Computed values

Within r2SCAN ΔSCF, the nearest metal to an H on metal at an O vacancy holding two H (charge +2) in reduced-density amorphous InGaZnO4 (ρ = 5.24 g cm⁻³) (remark: not checked against measurements; a learned potential made the glass; without the cell's charged background, about 0.2 eV higher per unit of positive charge; some sites include a lasting rearrangement of the glass) is found to have a mean Ga 2p core-level binding-energy shift over 6 Ga sites (relative to the Ga mean in the defect-free film) of 0.32 eV, a lowest Ga 2p chemical shift from the mean gallium binding energy in the defect-free film (6 sites where the atom is gallium) of 0.14 eV and a highest Ga 2p core-level shift among 6 Ga sites, relative to the mean Ga 2p binding energy of the defect-free film of 0.44 eV.

the gas-phase ligand exchange CuCl + AlH3 → CuH + AlH2Cl was studied in PBE0-D3(BJ)//ωB97X-D3(BJ) (remark: not checked against measurements), where its molar reaction enthalpy Δ_rH at T = 298 K equals -45.1 kJ mol⁻¹.

a hexagonal MoSi2(10-11) slab with a layer of P adatoms on its Si-terminated surface (surface cell area 1.07 nm²) was studied in RPBE//rev-vdW-DF2 (remark: not checked against measurements; the surface itself rearranges; at best metastable in rev-vdW-DF2; lies above a mixture of thinner and denser layers in rev-vdW-DF2), where its integral formation energy per adsorbate at 15.9 nm⁻², PH3(g)/H2(g) references equals 0.09 eV.

dissociative electron attachment to gas-phase SeO2(OH)2 forming OH⁻ and SeO2(OH) was studied in PBE0-D3(BJ)//ωB97X-D3(BJ) (remark: not checked against measurements), where its thermodynamic threshold energy at 0 K equals 1.10 eV.

Within HSE06 on r2SCAN+rVV10 geometries, Sr2TiO4 (Ruddlesden-Popper) ((001) film coherently strained to SrVO3, space group I4/mmm) (remark: not checked against measurements) is found to have a computed bandgap of 3.65 eV.

An O atom (neighbours Zn at 1.99 Å (which has 4 O), In at 2.17 Å (5 O), In at 2.28 Å (6 O), In at 2.38 Å (6 O); 2.6 Å from the defect) at an O vacancy (charge +2; the missing O was bonded to 3 In; nearest metals In at 2.4 Å, In at 2.6 Å, In at 2.9 Å, In at 2.9 Å and Zn at 3.2 Å) in amorphous mixed oxide of indium, gallium and zinc in the atomic proportions 10:1:1 (broadening of 1 eV, energy axis shifted so the ZnO peak matches experiment) was studied in r2SCAN with a full core hole (remark: such values missed their lab check; a learned potential made the glass), where its leading-edge position of the O K-edge XAS at σ_abs = 0.25 Mb equals 531.20 eV, its centre of gravity of the oxygen K-edge X-ray absorption spectrum over 528–548 eV equals 537.74 eV, its energy of the 1st of 2 peaks in the oxygen K-edge X-ray absorption spectrum equals 532.7 eV and its O K-edge NEXAFS peak energy (2nd peak out of 2) equals 539.0 eV.

the gas-phase dissociative ionization e⁻ + AlMe(NEt2) → Al(NEt2)⁺ + CH3 + 2 e⁻ was studied in r2SCAN-D4//ωB97X-D3(BJ) (remark: not checked against measurements), where its thermodynamic threshold energy at 0 K equals 9.11 eV.

the Σ5 (210)[001] symmetric tilt grain boundary in fluorite NiSi2 was studied in r²SCAN (remark: a lower structure may exist), where its minimum Ni-Ni distance equals 2.43 Å, its d_min(Ni-Si) equals 2.23 Å and its minimum Si-Si distance equals 2.35 Å.

Within r²SCAN, InP (F-43m) with O on 3.12% of the P sites (6.1×10²⁰ cm⁻³) (periodic array of neutral dopants, at the undoped r2SCAN+rVV10 lattice, no spin-orbit coupling) (remark: not checked against measurements; its carriers are neither clearly free nor bound; the conduction band edge is ill-defined) is found to have an E(lowest split CBM level, doped) − E_CBM(undoped) of -0.732 eV, a Bloch spectral weight of the lowest-lying level of the split CB edge of 49 %, a doping-induced shift of the second-lowest level of the split conduction band edge of 0.394 eV and a fraction of conduction-band-edge spectral weight in the second lowest of the split levels of 43 %.

Mo on Te's site beside a vacancy of Te across the layer in free-standing monolayer 2H-MoTe2 was studied in HSE06 (remark: may be a broken-symmetry spin state; such sites, shapes and spins missed their lab check), where its total spin moment, charge state +1 equals 1 Bohr magnetons, its total spin moment, charge state -1 equals 1 Bohr magnetons and its total spin moment, charge state -2 equals 0.0 Bohr magnetons.

Within r2SCAN+rVV10, the aniline/Co(0001) adsorption system with a clean substrate surface (undissociated, 1.19 molecules/nm²) is found to have a net Bader charge of the adsorbate of -0.50 e, a Δφ upon adsorption of -1.87 eV and an unsigned net spin moment of the adsorbate by Hirshfeld population analysis of 0.26 Bohr magnetons.

polar orthorhombic (Pca21) HfO2 with Tb on 12.5% of the cation sites and compensating vacancies on 3.12% of the O sites (stress-free, one quasi-random Hf28Tb4O62 cell) was studied in GGA-PBEsol, where its one third of the trace of the static dielectric tensor at fixed strain equals 23.6, its ε_11^S (static, a = long axis) equals 20.5, its constant-strain static dielectric constant, b-axis component equals 24.0 and its static dielectric constant parallel to the polarization axis c at constant strain equals 26.3.